First-principles data

Formula, Space group, Theory, Direction-averaged hole mass m_h (harmonic mean) [mₑ]
Al7As4Sb3, R3, DFT (LDA), 0.207